Simulation summary

hydroxylated monoclinic HfO2(-111), with 2.3 terminal OH, 2.3 bridging OH and 2.3 H2O per nm², Hf atom (bonded to 4 Cl, and to 2 O of the surface) of intact adsorbed HfCl4, coverage 0.76 per nm²
functional: HSE06 ΔSCF on r2SCAN+rVV10 geometries
remark: not checked against measurements; a bond of the surface opens; less sure for a transition metal in a compound
Hf 4f7/2 binding energy shift relative to Hf bonded to 4 Cl in gas-phase HfCl<sub>4</sub>: -2.29 eV